Calculations on the reaction Ru(CH3)Cp(CO)2* → Ru(CH3)Cp(CO)* + CO* on Ru(0001) precovered with 7.5 CO per nm² (1.59 nm² of surface per periodic cell) with rev-vdW-DF2 yield a d(Ru–C) at the transition state for the bond being cleaved of 2.59 Å, a magnitude of the TS imaginary frequency with the slab atoms held fixed of 85 cm^-1, a q$_{Bader}$(ads) at the TS of -0.24 e and a ZPVE correction to the forward barrier height of -0.02 eV.